[LAK on r²SCAN geometries] amorphous In-Ga-Zn oxide (In:Ga:Zn = 1:3:6), Zn atom (bonded to 3 O; to 4 O without the defect; 1.97 Å from the defect) at an O vacancy holding one H (charge -1; as H on metal; the missing O was bonded to 1 Ga and 3 Zn; nearest metals Zn at 1.5 Å, Ga at 1.7 Å, Zn at 2.0 Å, Zn at 2.3 Å and Ga at 3.5 Å) (remark: such values missed their lab check; a learned potential made the glass; metals trap two of the electrons, and in HSE06 such forms are almost never as stable as charge +1): C_Q (e²qQ/h) of ⁶⁷Zn = 18.3 MHz
[DD-PBE0 on HSE06 geometries] baddeleyite-type hafnium(IV) oxide, Al dopant on a Hf site neighboring a Cu interstitial defect, charge +3, spin 1/2, about C1 symmetry, nucleus: Hf with 7 O at 2.01 to 2.31 Å, 2.14 Å from the atom with the most spin: spin-up minus spin-down electron count in the atom's Voronoi cell = -0.012 electrons
[LAK on r²SCAN geometries] a-In-Zn-O (cation ratio In:Zn = 1:2), In atom (with a share of the trapped electrons; neighbours O at 2.08, 2.09 and 2.15 Å; nearest metal In at 2.66 Å; 3.97 Å from the defect) at interstitial H (charge -1; as a hydroxyl; nearest metals Zn at 2.4 Å, Zn at 2.5 Å, In at 2.9 Å, Zn at 3.0 Å and In at 3.1 Å) (remark: such values missed their lab check, which had only other elements; a learned potential made the glass; it may ionize in a larger cell; metals trap two of the electrons, and in HSE06 such forms are almost never as stable as charge +1; includes a lasting rearrangement of the glass): C_Q (e²qQ/h) of ¹¹⁵In = -283 MHz, asymmetry parameter η of the electric field gradient tensor = 0.61
[B3LYP-D4/C-PCM] aqueous Mo–O cleavage intermediate of MoO2(OH)-OMoO2OH (cluster model for MoO3) with F⁻ as the attacking species, 2 further explicit waters, etchant at 1 mol/L, a path on which the metal first binds the new group; at this point: with the bond whole and a new group other than water on the metal: internuclear distance of the scissile Mo–O bond to the leaving group = 1.901 Å, Mo–F distance to the incoming group = 1.934 Å, ∠(new bond, bond to LG) = 151 degrees
[r²SCAN] ZrSiO4 (zirconium(IV) silicate) (space group I4_1/amd, no. 141), N dopant on an O site, spin-polarized, total moment 1 μB at charge state 0 and 0 μB at charge state -1: ΔQ in the one-dimensional configuration coordinate diagram (0/-1) = 1.99 amu^½ Å, largest atomic displacement between the 0 and -1 charge states = 0.14 Å
[PW6B95-D3(BJ)//ωB97X-D3(BJ)] intermediate of the gas-phase reaction Ru(C2H5)Cp(CO)2 + Si(NH2)4 → Ru(C2H5)(NH2)(CO)2 + Si(NH2)3(cyclo[CHCHCHCHCH]), singlet, with both the old and the new bonds; second reactant: a molecular model of an amino group; surface modeled: silicon nitride (remark: not checked against measurements): enthalpy change from the free reactants at 298 K = 88.5 kJ mol⁻¹
[DD-PBE0 on HSE06 geometries] 4H-carborundum, P dopant on a C site neighboring an O interstitial defect, 4H polytype, charge 0, spin 1/2, on the quasi-cubic site of C, about C1 symmetry, nucleus: Si with 1 O at 1.62 Å and 3 C at 1.85 to 1.89 Å, with the most spin (remark: this charge is never the stable one; probably depends on the cell's size; sensitive to the k-mesh): spin-up minus spin-down electron count in the atom's Voronoi cell = 0.143 electrons
[r²SCAN] a-InGaZnO4 at a low density of 4.75 g/cm³, Zn atom (bonded to 4 O; 2.98 Å from the defect) at an O vacancy (charge +2; the missing O was bonded to 1 In, 1 Ga and 2 Zn; nearest metals Zn at 1.9 Å, Ga at 2.2 Å, In at 2.6 Å, Zn at 2.7 Å and Zn at 3.0 Å) (remark: not checked against measurements; a learned potential made the glass; includes a lasting rearrangement of the glass; without the cell's charged background, about 0.2 eV higher per unit of positive charge; with the core hole its sign may differ): initial-state Zn 1s core-level binding energy shift relative to the Zn average in the defect-free film = 0.27 eV, Zn 1s binding energy shift without final-state effects, relative to the same atom in the absence of the defect = -0.33 eV
[PBEsol on HSE06 geometries] ZB gallium monoarsenide, Pt dopant on a Ga site, charge -2, spin 1/2, about Cs symmetry, nucleus: Pt with 4 As at 2.41 to 2.42 Å, part of the defect and with the most spin (remark: transition-metal guests' couplings missed their lab check; the orbital term is left out, and may be large): ¹⁹⁵Pt dipolar hyperfine constant A_dip (A∥ = A_iso + 2A_dip) = 190 MHz
[HSE06 on r²SCAN geometries] amorphous oxide with a metal composition of In:Ga:Zn = 1:4:1, H atom (neighbours Zn at 1.64 Å (which has 3 O), Ga at 1.83 Å (5 O); nearest O at 2.48 and 2.50 Å) at interstitial H (charge -1; as H on metal; nearest metals Zn at 1.6 Å, Ga at 1.8 Å, Ga at 2.4 Å, Ga at 2.8 Å and Ga at 2.9 Å) (remark: such values missed their lab check, which had only other elements; a learned potential made the glass; usually not the lowest form at this charge; includes a lasting rearrangement of the glass): ²H QCC (C_Q) = 0.049 MHz, asymmetry parameter η of the electric field gradient tensor = 0.68
[HISS] near-interfacial H_i defect in a heterostructure of HfO2/SiO2 on Si0.75Ge0.25(001) epitaxially strained to Si, 1.3 Å into the amorphous SiO2 from interface 1, the upper (001) face of Si0.75Ge0.25 against SiO2, bonded to 1 Si at charge +1, bonded to 1 Si at charge -1, Fermi level at the VBM of Si0.75Ge0.25, against H2 molecules (remark: one site in one model; its rebonding leaves an atom further out short of a bond; not converged with the cell's size; not checked against measurements): defect formation energy in charge state +1 = 1.04 eV
[r²SCAN+rVV10//rev-vdW-DF2] reaction AlCl3* → AlCl2* + Cl* on Al-terminated γ-TiAl(110) precovered with 8.8 Cl per nm², supercell area of 1.37 nm² (remark: the same calculation in rev-vdW-DF2 missed its lab check on clean surfaces' barriers; the layer has a lower arrangement that the search missed; the surface itself rearranges; the layer rearranges into a higher form than its reference, and a lower one may exist; the search may have missed a lower arrangement of the layer; may include a further rebuilding of the surface; the layer is metastable; only an estimate, as no saddle converged; the slab's lower magnetic state isn't used): apparent activation barrier, referenced to the gas-phase reactant = 0.14 eV, transition-state energy relative to that on the clean surface, both referenced to the gas phase = 1.99 eV
[r²SCAN+rVV10] bare (110)-oriented Mo, band of the in-plane vibration of H bonded to three Mo (mixed with the up-and-down vibration of H bonded to three Mo; 2 modes per cell) at the reacting site after the step OH* → O* + H* (earlier: OH is adsorbed alone), 1.1 nm² surface cell (remark: such values missed their lab check in r2SCAN+rVV10; the product may have lower forms): lower end of the band's harmonic frequency range = 788 cm⁻¹, position of the band's highest-lying mode in the harmonic approximation = 820 cm⁻¹
[transition-state theory on rev-vdW-DF2//r²SCAN+rVV10] Rh(111) surface, no adsorbates or surface termination groups, reaction ZnEt* → Zn* + Et* (further dissociation; following ZnEt2 → ZnEt* + Et*; the grafted Zn is bonded to three Rh of the surface), 0.99 nm² supercell (remark: not checked against measurements; its electronic state is in doubt; r2SCAN+rVV10's magnetism here may be an artefact): log10 of k in 1/s for the activated step at a temperature of 100 °C = 6.9, log10 of k in 1/s for the activated step at a temperature of 200 °C = 7.9, log10 of k in 1/s for the activated step at a temperature of 300 °C = 8.5, log10 of k in 1/s for the activated step at a temperature of 400 °C = 8.9
[DD-PBE0 on HSE06 geometries] monoclinic zirconium(IV) oxide (space group P2_1/c, no. 14), C dopant on an O site neighboring a Ga dopant on a Zr site, charge +2, spin 1/2, on the O site with 3 Zr at a mean 2.09 Å, about C1 symmetry, nucleus: Zr with 7 O at 2.05 to 2.30 Å, 3.47 Å from the atom with the most spin (remark: the isotropic part lacks core polarization): ⁹¹Zr dipolar hyperfine term T (A∥ = a_iso + 2T) = -1.51 MHz
[B3LYP-D4/C-PCM] first transition state in the aqueous oxidation of the Si-H bond of SiH3-H by H2O2 with F⁻, 3 further explicit waters, etchant at 1 mol/L, its parts already together, multistep oxidation; at this point: Si-O forms and 2 H transfers: internuclear distance of the scissile Si–H bond to the leaving group = 1.487 Å, imaginary frequency magnitude = 181 cm⁻¹, r(Si–O, forming) = 2.233 Å, entering group–reaction centre–leaving group angle = 76 degrees